Computed values

Within r2SCAN meta-GGA, orthorhombic YCoCu (space group Imma, #74) is found to have a magnetic moment of 0.00 Bohr magnetons per atom.

Within r2SCAN meta-GGA, tetragonal Zr4AgIn3(001) (space group I4/mmm, #139) is found to have an E_surf of 1.70 J/m2.

Within harmonic phonons in HSE06 (as a correction to r2SCAN's), orthorhombic Al8SiO14 (space group Pmc21, #26) is found to have a 1D u_rms (O, 298 K, HSE06) of 0.074 angstrom and a phonon band centre ωav of O at the HSE06 level of 530 1/cm.

Within r2SCAN meta-GGA, CuHg2AlS4 (space group I-4) is found to have a calculated band-gap energy of 0.50 eV.

Within r2SCAN+rVV10, BaGa2Se4 (space group Cccm) is found to have an E_form of -1.27 eV per atom.

SrAu2SiSe4 (space group C2221) was studied in DD-RSH-CAM with spin-orbit coupling, where its calculated excess of the smallest direct bandgap over the fundamental bandgap at the DD-RSH-CAM level equals 0.36 eV.

Within anisotropic Eliashberg theory in r2SCAN, orthorhombic Ti4ON (space group Fdd2, #43) (spin-orbit: if heavy) is found to have a Tc (anisotropic Eliashberg, r2SCAN, any SOC correction included) of 0.7 K.

Within HSE06+D3, monoclinic (C6H16O2N4)F2 (space group P21/c, #14) is found to have a calculated smallest direct band-gap energy Eg,dir of 5.01 eV, a crystallographic density Dx of 1.43 g/cm^3 and a decomposition energy ΔEd (compound minus competing phases) of 129 meV per atom.